Simulation summary

* NbMo2S3Se3 (space group P3m1, trigonal), +1% uniaxial strain along [1-100], other dimensions held: rev-vdW-DF2 average DOS within approximately ±0.2 eV of the Fermi level 0.319 states/eV per atom, elastic strain energy 0.980 meV per atom, axial stress under uniaxial loading (tensile positive) 1.798 GPa
* ZnCdHg4Se2Te4 (space group C2, monoclinic): DFT (r2SCAN) mean atomic volume 30.5 Å³/atom
* CsPb2F5 (cesium lead fluoride) (space group I4/mmm, tetragonal): DFT (LDA) (remark: doubtful: it includes the strain energy of another functional's geometry) formation energy per atom -2.56 eV/atom
* NaSnCl3 (sodium tin chloride) (space group Pm, monoclinic): hybrid DFT (HSE06) formation energy per atom -1.35 eV/atom
* Ta5Al2C3 (tantalum aluminum carbide) (space group R-3m, rhombohedral): PET-OMat-S (machine-learned potential) formation energy per atom -0.58 eV/atom
* Nb3MoSe2Te6 (space group P3m1): r²SCAN+rVV10 average DOS within approximately ±0.4 eV of the Fermi level 0.638 states/eV per atom
* ordered Zr0.5Ti0.5TaSi2Ge2 (space group Pmm2, orthorhombic): DFT (r2SCAN) average DOS within approximately ±0.4 eV of the Fermi level 0.445 states/eV per atom
* Co3Ga2In2 (space group R-3m): PET-OMat-S (machine-learned potential) formation energy per atom 0.00 eV/atom
* Cs2SrSnGeTe4 (space group Cm, monoclinic), on the lattice of Cs2SrSnGeSe4: mBJ electron effective mass m* 0.38 m₀
* AgCu2GaSe4 (silver copper gallium selenide) (space group I-42m, tetragonal): PBEsol+DMFT largest long-lived d-shell local moment in the paramagnetic state 0.006 Bohr magnetons, largest instantaneous d-shell magnetic moment 0.268 Bohr magnetons, m*/m_band 1.000
* D024 TiPt3 (space group P63/mmc), +2% biaxial strain in the (0001) plane, other dimensions held: DFT (r2SCAN) (remark: doubtful: the average over energy may be far from the value at the Fermi level itself, and can even change the other way) average DOS within approximately ±0.4 eV of the Fermi level 0.521 states/eV per atom
* Ca2WInO6 (space group Fm-3m), at 2 GPa: MACE-MPA-0 (machine-learned potential) mean atomic volume 13.5 Å³/atom